{"compound": "CoNi6Sb", "space_group": "P4/mmm", "system": "(110) in-plane biaxial strain of +1%", "method": "r2SCAN", "a [Å]": 3.610, "unit-cell edge length c [Å]": 7.238, "ρ_calc [g/cc]": 9.385, "average nearest-neighbor distance [Å]": 2.490, "distance from nickel to the closest atom in its first coordination shell [Å]": 2.477, "longest center-to-vertex distance in the Ni coordination polyhedron [Å]": 2.637}
{"compound": "Mn3Fe2Ni2", "space_group": "R3m", "method": "MEAM (force field)", "mean atomic volume [A^3/atom]": 11.8}